Computed values

KAlBi (No. 141) by r²SCAN → computed band gap 0.75 eV